First-principles data

An O atom (neighbours In at 2.16 Å (which has 5 O), In at 2.16 Å (5 O), In at 2.26 Å (5 O), In at 2.27 Å (6 O); 2.71 Å from the defect) at an O vacancy (charge +2; the missing O was bonded to 3 In; nearest metals In at 2.1 Å, In at 2.3 Å, In at 2.4 Å, In at 3.0 Å and In at 3.2 Å) in a-In–Ga–Zn–O with cation ratio In:Ga:Zn = 5:1:6 (1 eV broadening, energies calibrated against the measured ZnO peak) was studied in LAK with a full core hole on r2SCAN geometries (remark: not checked against measurements; a learned potential made the glass), where its oxygen K-edge photoabsorption cross section at peak 1 of 2 equals 0.86 Mb and its peak absorption cross section at the oxygen K edge (2nd peak out of 2) equals 1.03 Mb.
An ordered monolayer of the amine C6H7N (R-NH2 → RNH2*, R = phenyl) on pristine (101̄0) face of GaN was studied in optB88-vdW on rev-vdW-DF2 geometries (remark: not checked against measurements; a small difference, which magnifies errors; at one density or more, protons moved, so the layer isn't quite the equation's product), where its differential reaction energy per molecule from 2.43 to 3.04 molecules/nm² (negative = favorable) equals -3.4 eV and its differential reaction energy per molecule from 3.04 to 4.06 molecules/nm² (negative = favorable) equals -2.0 eV.
interstitial O at the (110) twin boundary in MnP-type NiSi (one solute atom per 0.68 nm²) was studied in PBEsol (remark: not checked against measurements; may depend strongly on the coverage; the fracture surfaces are metastable), where its Rice-Wang strengthening energy per solute atom (positive = strengthening, negative = embrittling), solute in its most stable site on either fracture surface equals -3.41 eV.
Within HSE06 (partly with r2SCAN force constants) + T-matrix and Boltzmann transport, Ti on C's site in 3C-SiC [F-43m] (charge +1, 1 unpaired electron, Ti relaxed off the site, like an interstitial beside a vacancy, no free-carrier scattering, 1e20 defects/cm³) (remark: the same calculation in r2SCAN missed its lab check on dopants that give free carriers; the defect's scattering is probably a little low; leaves out scattering by the defect's spin or reorientation; from a small supercell, whose images affect the defect strongly) is found to have a mean phonon-defect scattering rate τ⁻¹ at a frequency of 2 THz of 0.59 ns⁻¹, a mean phonon-defect scattering rate τ⁻¹ at a frequency of 3 THz of 4.2 ns⁻¹, a mean phonon-defect scattering rate τ⁻¹ at a frequency of 4 THz of 30 ns⁻¹, a mean phonon-defect scattering rate τ⁻¹ at a frequency of 6 THz of 250 ns⁻¹, a mean phonon-defect scattering rate τ⁻¹ at a frequency of 8 THz of 250 ns⁻¹ and a mean phonon-defect scattering rate τ⁻¹ at a frequency of 12 THz of 190 ns⁻¹.
Within HSE06 (relaxed in HSE06) + transition-state theory with r2SCAN prefactors, hydrogen interstitial (H_i) in a-In-Ga-Zn-O with In:Ga:Zn = 2:1:3 (structure 7, 162 atoms per cell) (remark: a learned potential made the glass; the activation energy is too high, to judge by measurements) is found to have a log D_0 (base 10, D_0 in cm²/s) from the Arrhenius relation D = D_0 exp(-E_a/kT), q = +1, 100 to 400 °C of -1.8.
Within harmonic transition-state theory on RPBE//rev-vdW-DF2, CH₃CH₂OH* dissociation into CH₃CH₂O* + H* on the Rh(111) surface at an acac coverage of 1.9 nm⁻² (1.57 nm² cell, acac: acetylacetonate) (remark: the barrier may be too high, as the path starts above the reactants' lowest state; the reactant is unbound in this method, so this means little) is found to have a log10 k_fwd (s⁻¹) at 200 °C of 2.3, a log10 k_fwd (s⁻¹) at 300 °C of 4.1 and a log10 k_fwd (s⁻¹) at 400 °C of 5.5.
gas-phase ligand exchange between BHCl₂ and SiH₄ to form BH₂Cl and SiH₃Cl was studied in ωB97M-V//ωB97X-D3(BJ) (remark: not checked against measurements), where its singlet TS enthalpy relative to isolated reactants (T = 298 K) equals 81.3 kJ/mol.
diffusion of subsurface P toward the Ir(111) surface (1.7 P atoms/nm², from the most stable site 2.15–4.3 Å below the surface to the most stable surface site) was studied in r2SCAN+rVV10 on rescaled rev-vdW-DF2 geometries (remark: not checked against measurements; a host atom moved far off its site; a lower minimum on the inner side makes the barrier from there higher; the saddle leads to a state with a displaced host atom; not the effective barrier, as the route passes a lower minimum that would trap the atom), where its saddle-point energy relative to the initial site, ZPE not included equals 0.48 eV.
substitutional W on an In site near the amorphous HfO₂/amorphous In₃GaZn₂O₈ interface (0.7 Å into the amorphous In3GaZn2O8 from interface 2, at a site bonded to 6 O, Fermi level at the VBM of amorphous In3GaZn2O8, against bcc W and tetragonal In) was studied in HISS (remark: one site in one model; a hybrid's energy for a metal is a doubtful reference; not checked against measurements), where its formation energy of the +1 charge state equals -3.05 eV.
An O atom (bonded to 3 In at 2.04 to 2.10 Å) in amorphous In-Ga-O with In:Ga = 2:1 (quenched sample no. 8, free of defects) was studied in HSE06 on r2SCAN geometries (remark: such values missed their lab check; a learned potential made the glass), where its oxygen-17 quadrupolar coupling C_Q equals 4.62 MHz.
ligand detachment on Al-terminated NiAl(100) (Al(N(CH₃)₃) → Al + N(CH₃)₃, all species adsorbed) was studied in rev-vdW-DF2, where its transition-state Al–N bond length for the bond being broken equals 3.44 angstrom, its TS imaginary mode frequency with a frozen slab (absolute value) equals 49 cm-1, its net adsorbate charge at the transition state from Bader analysis equals -0.07 e and its zero-point energy contribution to the forward activation barrier equals -0.07 eV.
Within r2SCAN+rVV10, the reaction O-H* + Si(NMe2)4 → O-Si(NMe2)3* + HNMe2 (first ligand exchange) on α-cristobalite SiO₂(101) slab with 4.9 single Si–OH groups per square nanometer of surface (cell area 1.63 nm²) (remark: charges from the smooth valence density) is found to have a net Bader charge of the reacting O at the TS of -1.55 e, a net Bader charge of the reacting H at the TS of 0.56 e, a net Bader charge of the reacting Si at the TS of 3.06 e and a net Bader charge of the reacting N at the TS of -1.42 e.
Within BEEF-vdW on rev-vdW-DF2 geometries, an ordered monolayer of the phosphonic acid C10H6F17O3P (R-PO(OH)2 → RPO3H* + H*, R = 1H,1H,2H,2H-perfluorodecyl, H* on a surface anion) on clean (001) surface of monoclinic ZrO₂ (2.48 molecules/nm², 2 per cell) (remark: this kind of calculation missed its lab check; such changes were mostly too negative; the surface may rebuild to a lower form; protons moved, so the layer isn't quite the equation's product; includes a rearrangement of the surface) is found to have a work function shift relative to the uncoated surface, from the vacuum potential step in the absence of band bending of -0.23 eV.
the reaction Ru(cymene)(tmm)* → Ru(cyclo[C(CH(CH3)2)CHCHC(CH2)CHCH])(tmm)* + H* on Ru(0001) precovered with 1.9 tmm per nm² (1.59 nm² cell, cymene: p-cymene, tmm: trimethylenemethane) was studied in rev-vdW-DF2 (remark: this method missed its lab check on clean surfaces' barriers; the barrier may be too high, as the path starts above the reactants' lowest state; it binds differently on the clean surface), where its coverage-induced shift of the transition-state energy from its clean-surface value, both relative to the gas phase equals 1.17 eV.
Within r²SCAN, an O atom (bonded to 1 In and 2 Ga; 2.73 Å from the defect) at interstitial H (charge +1; as a hydroxyl; nearest metals Ga at 2.5 Å, In at 2.6 Å, Ga at 2.7 Å, In at 2.9 Å and Ga at 2.9 Å) in a-In–Ga–Zn–O with cation ratio In:Ga:Zn = 2:3:1 (remark: such values missed their lab check; a learned potential made the glass) is found to have an oxygen-17 quadrupolar coupling C_Q of 5.49 MHz and a quadrupolar asymmetry parameter η_Q of 0.59.
Within LAK + Landauer transport, Ru at the Σ3 (110) twist grain boundary in bcc Mo (substituting for Mo, 1.19 solute atoms per nm²) (remark: the same calculation in r2SCAN missed its lab check on pure metals' clean boundaries; may not be converged) is found to have a change in specific resistance relative to the clean grain boundary of -0.011 fΩ m², a specific resistance of 0.780 fΩ m², an average electron reflection coefficient of 46.4 % and a Landauer–Büttiker conductance per unit area of 0.5952 ×10¹⁵ S/m².
a free-standing (100) film of 2 cation layers cut from antipolar orthorhombic (Pbca) Hf0.5Zr0.5O2 (indexed on a 10.0 × 5.2 × 5.1 Å cell, Hf and Zr in alternate planes, bare) was studied in one-shot HSE06 on r2SCAN+rVV10 orbitals and geometries (remark: not checked against measurements; it may have no barrier to the lower form; only metastable), where its specific surface energy (mean of both faces) equals 1.68 J/m² and its energy measured from that of the bulk P21/c monoclinic structure equals 1443.8 meV per cation.
The S_As-Sn_Ga associate in zinc-blende GaAs [F4̄3m] (minimum-energy configuration at every charge state) was studied in r²SCAN, where its relaxation volume of the defect with charge 0 equals 12.0 Å3, its formation energy sensitivity to equibiaxial tensile strain in the (001) plane for the defect with charge 0, ∂E_form/∂ε equals -62 meV/%, its lowest slope of formation energy vs. tensile strain among defect orientations, uniaxial stress along [110], charge 0 equals -71 meV/% and its strain derivative of the defect formation energy for uniaxial stress along [110] (tensile strain positive), charge state 0, maximum over defect orientations equals 10 meV/%.
Within r2SCAN+rVV10, one S atom on a free-standing h-BN sheet one atomic layer thick with a hole made by removing one six-membered ring, its 6 edge atoms each bearing a single H (at the landing position) is found to have a harmonic wavenumber ν̃ of the highest-frequency guest mode (rigid membrane) of 389 cm-1, a 2nd highest harmonic vibrational frequency of the guest (sheet fixed) of 202 cm-1 and a harmonic frequency of the adsorbate's 3rd highest mode (substrate held fixed) of 170 cm-1.
gaseous Ta(CH3O)2(NH2)3 was studied in ωB97X-D3(BJ), where its dipole moment μ equals 0.77 D.
Within LAK on r2SCAN geometries, a Zn atom (neighbours O at 1.91, 2.00 and 2.12 Å; H at 1.73 Å; nearest metal Ga at 3.24 Å; 1.73 Å from the defect) at an O vacancy holding one H (charge 0; as H on metal; the missing O was bonded to 2 Ga and 1 Zn; nearest metals Ga at 1.6 Å, Ga at 1.9 Å, Zn at 2.3 Å, Ga at 3.0 Å and Ga at 3.3 Å) in amorphous Ga-Zn-O with Ga:Zn = 5:1 (remark: a learned potential made the glass; this form is never the stable one in HSE06) is found to have a s-like net spin within the atom's PAW radius of 0.025 electrons, a p-orbital spin population in the atom's PAW sphere of 0.029 electrons and a local d spin magnetization in the PAW sphere of 0.013 electrons.
the Mg_6 cluster supported on bare rutile TiO₂(110) (lowest-energy structure found, unreacted with the surface) was studied in r2SCAN+rVV10 (remark: this method missed its lab check; a larger cell may hold a lower, longer shape; rests on an intact structure that is metastable against reacting with the surface; depends on the slab's thickness), where its per-atom dissociation energy of the supported cluster into isolated adatoms equals -0.28 eV, its reaction energy for cluster(N) → cluster(N−1) + isolated adatom, all adsorbed equals -0.60 eV, its E_f/atom, referenced to the bulk metal equals -0.38 eV, its energy released per atom on forming the adsorbed cluster from free gas-phase atoms (positive if exothermic) equals 2.19 eV, its binding energy relative to separate adsorbed clusters of 4 and 2 atoms (positive if bound) equals -1.31 eV and its binding energy relative to separate adsorbed clusters of 3 and 3 atoms (positive if bound) equals -1.50 eV.
Within PBEsol on rescaled r2SCAN geometries, a freestanding 0.4-nm-thick (001)-oriented thin film of platinum silicide Pt₂Si [I4/mmm] (3-layer slab, Si-terminated on both sides) (remark: this method missed its lab check on elements' work functions) is found to have a workfunction ϕ of 5.11 eV.
Within PBEsol ΔSCF on HSE06 geometries, an In atom (bonded to 2 O at 2.14 to 2.21 Å and 2 As at 2.57 to 2.61 Å; 3.1 Å from the defect's centre; 0.6 Å into the In0.5Ga0.5As from the interface) at an O vacancy (charge 0; at the interface) in a stack of cation-terminated In₀.₅Ga₀.₅As(001) capped with Al₂O₃ (remark: atoms' shifts narrowly missed their lab check; one small model of the interface; the alloy is an ordered stand-in; includes a wider rearrangement of the stack; its carriers may lie in a trap of the stack's own; atoms move off their sites) is found to have a ΔE_B(In 3d) with respect to the mean E_B inside the In₀.₅Ga₀.₅As without the defect of 0.43 eV, a ΔE_init(In 3d) relative to the mean binding energy inside defect-free In₀.₅Ga₀.₅As of 0.08 eV and a final-state contribution to the In 3d binding-energy shift relative to the mean line inside defect-free In₀.₅Ga₀.₅As of 0.35 eV.